* SrAlInSnO6 (R3): PBEsol electron effective mass 0.35 m_e
* Sc2In2YN5 (R3m): PBEsol electron effective mass 0.55 m_e